DFT results

HSEsol+SOC predicts that a 2D slab of InTaOBr4 (space group #5) (thickness 1 layer) has an electron effective mass m* of 0.47 m₀.
TM predicts that a (11-20)-oriented surface of Rb4SeTe (space group #166) (8.7 Å thick) (remark: doubtful: it includes the strain energy of another functional's geometry) has a specific surface energy of 0.24 J m⁻².
LDA gives a (101)-oriented surface of TaRu3Ge2 (space group #123) (11.4 Å thick) a density of states within about 0.2 eV of the Fermi energy of 0.551 states/eV per atom.
LDA (VWN) predicts that Sb substituting for Pb (site 2 of 3) in Pb4S3Te (space group Cm) (25% Sb) has a calculated maximum bandgap in the neighbourhood of the Fermi energy of 0.260 eV and a calculated E_LUMO − E_HOMO of 0.000 eV.
GGA-PBEsol predicts that a (110)-oriented surface of CsMoO3 (space group #11) (8.0 Å thick) has a total magnetic moment per atom of 0.20 Bohr magnetons per atom.
rMS-RPBEl gives the (100) surface of In2GaAs3 (space group Cmc21) (8.2 Å film) an EA of 3.67 eV.
r²SCAN gives a (010)-oriented surface of TaNbMoP3 (space group #38) (4.9 Å thick) (remark: doubtful: the cells may differ in a second way, such as a distortion that only some of them made, so their differences needn't come from the stated change) a specific surface energy of 2.35 J m⁻².
r²SCAN gives Zr on the Sc site in ScSH (space group #187) (substitution level 1/8) a cell parameter a of 3.509 angstrom, a c-axis lattice parameter of 3.522 angstrom, a mean dopant–neighbour distance over the 3 closest atoms of 1.996 angstrom and a ΔV/V (per-atom volumes) of 0.492 %.